Task: estimate the DFT-r2SCAN result for Mo at the (11-24)[1-100] symmetric tilt grain boundary in hcp Ru (substituting for Ru, 1.55 solute atoms per nm²).
Answer: smallest distance between an molybdenum atom and any ruthenium atom 2.61 Å, Q_Bader of solute Mo 0.85 e and change in grain boundary normal expansion with respect to the clean boundary 0.01 Å

Task: estimate the DFT-r2SCAN result for Mo on the Ru site at the Σ3 (112)[1-10] symmetric tilt grain boundary of CsCl-type RuAl (2.29 solute atoms per nm²).
Answer: smallest distance between an molybdenum atom and any ruthenium atom 2.35 Å, smallest distance between an molybdenum atom and any aluminum atom 2.62 Å, Q_Bader of solute Mo -0.01 e and change in grain boundary normal expansion with respect to the clean boundary 0.04 Å